PBEsol predicts that Nb2WSi3C6 [P3m1, No. 156] has a formation energy per atom of 0.1 eV per atom.

r2SCAN+D3(BJ) gives Hf4ZrS9Te [P3m1] (remark: doubtful: it includes the strain energy of another functional's geometry) a formation energy per atom of -1.8 eV per atom.

WC predicts that Mo3Ru3AgAl [Pmm2, No. 25] (remark: doubtful: it includes the strain energy of another functional's geometry) has a formation energy per atom of 0.2 eV per atom.

PBEsol predicts that LiBiO3 (lithium bismuthate) [R3c, No. 161] has a formation energy per atom of -1.3 eV per atom.

PBEsol gives Cd5SnSe4Te2 [Pmm2, No. 25] a formation energy per atom of -0.2 eV per atom.

optB88-vdW predicts that Rh4CuAl3 [R-3m] (remark: doubtful: it includes the strain energy of another functional's geometry) has a formation energy per atom of -0.8 eV per atom.

PBEsol+D3(BJ) gives HAlSeO5 [C2/c, No. 15] (remark: doubtful: it includes the strain energy of another functional's geometry) a formation energy per atom of -1.4 eV per atom.

PBEsol gives WCrPt6 [Pmm2, No. 25] a formation energy per atom of -0.2 eV per atom.

PBEsol+D3(BJ) predicts that CaCu4P2 [R-3m, No. 166] (remark: doubtful: it includes the strain energy of another functional's geometry) has a formation energy per atom of -0.4 eV per atom.

SCAN gives Fe5In [P-3m1, No. 164] a formation energy per atom of 0.0 eV per atom.

PBEsol gives Na2MgHgF6 [R3] a formation energy per atom of -2.6 eV per atom.

PBEsol gives TiGaCl6 [R-3, No. 148] a formation energy per atom of -1.3 eV per atom.

HSE06 gives InB2N3 [P63/m, No. 176] (remark: doubtful: it includes the strain energy of another functional's geometry) a formation energy per atom of -0.5 eV per atom.

OFR2 gives Ta7Rh6 [R-3m, No. 166] (remark: doubtful: it includes the strain energy of another functional's geometry) a formation energy per atom of -0.4 eV per atom.

LDA predicts that BaSCl [C2/m, No. 12] has a formation energy per atom of -2.3 eV per atom.

MS2 predicts that Sn3GePb10 [R3m, No. 160] (remark: doubtful: it includes the strain energy of another functional's geometry) has a formation energy per atom of 0.3 eV per atom.